Computed values

* monoclinic Ag2 Na2 Pu1 Se4 [C2/m, no. 12]: r²SCAN occupied Se 4p band centre relative to the VBM -2.29 eV
* monoclinic Ba1 Mg1 Pb1 Te3 [P2_1/m, no. 11]: r²SCAN+rVV10 occupied Te 5s band centre relative to the VBM -10.26 eV, 5p-projected electron count per Te site in the occupied bands 5.0, occupied Te 5p band centre relative to the VBM -1.66 eV
* cubic Ag1 Cl6 Cs2 Lu1 [Fm-3m, no. 225]: r²SCAN+rVV10 occupied Lu 4f band centre relative to the VBM -3.49 eV, 3p-projected electron count per Cl site in the occupied bands 5.6, occupied Cl 3p band centre relative to the VBM -2.27 eV
* trigonal Br8 Cs3 Li2 Pu1 [P-3m1, no. 164]: r²SCAN+U occupied Br 4p band centre relative to the VBM -1.76 eV
* trigonal Al2 Gd6 S14 Si1 [P3, no. 143]: r²SCAN occupied S 3p band centre relative to the VBM -2.14 eV
* monoclinic Cl8 Ge3 K2 [C2/m, no. 12]: r²SCAN+rVV10 occupied Cl 3p band centre relative to the VBM -2.39 eV
* monoclinic Ca1 Cs2 Te4 Th1 [P2/m, no. 10]: r²SCAN+rVV10 occupied Te 5s band centre relative to the VBM -9.78 eV, 5p-projected electron count per Te site in the occupied bands 4.9, occupied Te 5p band centre relative to the VBM -1.25 eV
* rhombohedral Br8 Ca1 K3 Tl3 [R-3m, no. 166]: r²SCAN+rVV10 occupied Br 4p band centre relative to the VBM -1.50 eV
* LiPaCSe [R-3m]: r²SCAN occupied Se 4p band centre relative to the VBM -3.30 eV
* hexagonal AgCm3SnS7 [P6_3, no. 173]: r²SCAN occupied Sn 5s band centre relative to the VBM -8.43 eV, 5p-projected electron count per Sn site in the occupied bands 1.9, 3p-projected electron count per S site in the occupied bands 4.6, occupied S 3p band centre relative to the VBM -2.36 eV
* monoclinic Ag2 Hg1 Se2 Si1 Te2 [C2, no. 5]: r²SCAN+rVV10 occupied Te 5s band centre relative to the VBM -11.30 eV, 5p-projected electron count per Te site in the occupied bands 4.5, occupied Te 5p band centre relative to the VBM -2.68 eV, 4p-projected electron count per Se site in the occupied bands 4.7, occupied Se 4p band centre relative to the VBM -3.07 eV
* orthorhombic Ag1 Ba1 Sc1 Se3 [Cmcm, no. 63]: r²SCAN+rVV10 occupied Se 4p band centre relative to the VBM -2.56 eV
* orthorhombic Cs2 Cu1 Nb1 S4 [Fddd, no. 70]: r²SCAN+rVV10 occupied S 3p band centre relative to the VBM -2.54 eV
* orthorhombic Ca1 Cl5 Cs1 Tl2 [Immm, no. 71]: r²SCAN+rVV10 occupied Cl 3p band centre relative to the VBM -1.58 eV
* TlBaFe2Br8 [P1]: r²SCAN+U+rVV10 occupied Fe 3d band centre relative to the VBM -4.98 eV, 4p-projected electron count per Br site in the occupied bands 5.5, occupied Br 4p band centre relative to the VBM -2.29 eV
* BiCuPtS3 [P212121]: r²SCAN occupied Pt 5d band centre relative to the VBM -3.53 eV, 3p-projected electron count per S site in the occupied bands 4.6, occupied S 3p band centre relative to the VBM -3.96 eV
* monoclinic Ba1 Br6 Pa1 [C2/m, no. 12]: r²SCAN+rVV10 occupied Br 4p band centre relative to the VBM -3.37 eV
* LiCeCuS3 [P21/m]: r²SCAN occupied S 3p band centre relative to the VBM -2.74 eV
* tetragonal Cl4 Cu1 In1 [I-4, no. 82]: r²SCAN+rVV10 occupied Cl 3p band centre relative to the VBM -3.85 eV
* monoclinic Cl6 Cs1 Cu1 Tl1 [C2, no. 5]: r²SCAN+U+rVV10 occupied Cu 3d band centre relative to the VBM -3.24 eV, 3p-projected electron count per Cl site in the occupied bands 5.5, occupied Cl 3p band centre relative to the VBM -1.55 eV
* orthorhombic B1 Cs1 K2 S3 [Pmmn, no. 59]: r²SCAN+rVV10 occupied S 3p band centre relative to the VBM -1.80 eV
* rocksalt lead telluride: r²SCAN+rVV10 occupied Te 5p band centre relative to the VBM -2.03 eV
* RbTlTe5 [Cm]: r²SCAN+rVV10 occupied Te 5s band centre relative to the VBM -11.17 eV, 5p-projected electron count per Te site in the occupied bands 4.2, occupied Te 5p band centre relative to the VBM -2.71 eV
* BiSeBr [Pnma]: r²SCAN+rVV10 occupied Br 4p band centre relative to the VBM -1.87 eV
* tetragonal Ag2 As2 Si1 [I-42d, no. 122]: r²SCAN occupied As 4p band centre relative to the VBM -3.66 eV
* orthorhombic Ba2 Mn1 Se5 Th1 [Cmc2_1, no. 36]: r²SCAN+rVV10 occupied Th 5f band centre relative to the VBM -1.38 eV, 4p-projected electron count per Se site in the occupied bands 5.0, occupied Se 4p band centre relative to the VBM -1.87 eV
* MnInSn2S5 [P21]: r²SCAN+rVV10 occupied Sn 5s band centre relative to the VBM -6.11 eV, 5p-projected electron count per Sn site in the occupied bands 1.8, 3p-projected electron count per S site in the occupied bands 4.6, occupied S 3p band centre relative to the VBM -3.16 eV
* KNaGa2I4 [P2/m]: r²SCAN+rVV10 occupied I 5p band centre relative to the VBM -1.88 eV
* CsYHgI6 [C2]: r²SCAN+rVV10 occupied I 5p band centre relative to the VBM -1.25 eV
* α-gallium germanium telluride: r²SCAN+rVV10 occupied Ge 4p band centre relative to the VBM -3.63 eV, 5s-projected electron count per Te site in the occupied bands 1.7, occupied Te 5s band centre relative to the VBM -11.70 eV, 5p-projected electron count per Te site in the occupied bands 4.2, occupied Te 5p band centre relative to the VBM -3.29 eV
* orthorhombic Ge1 S2 Se2 Sr2 [Ama2, no. 40]: r²SCAN+rVV10 occupied S 3p band centre relative to the VBM -1.85 eV
* monoclinic Ba1 Bi1 Cu1 Se3 [P2_1/m, no. 11]: r²SCAN+rVV10 occupied Cu 3d band centre relative to the VBM -1.88 eV, 4p-projected electron count per Se site in the occupied bands 4.9, occupied Se 4p band centre relative to the VBM -3.01 eV